Calculated properties

| Compound | Case | Functional | Ti–O(carboxyl) Wiberg bond index | Minimum Ti–water Wiberg bond order | Maximum Ti–OH₂ Wiberg bond index |
|---|---|---|---|---|---|
| aqueous [Ti(C2H3O2)(H2O)5]²⁺ | pentagonal bipyramidal, doublet, ligand bound by 2 carboxyl O; ligand, in any protonation state: acetate | ωB97M-V/SMD//B3LYP-D4 with no outer waters | 0.39 | 0.32 | 0.38 |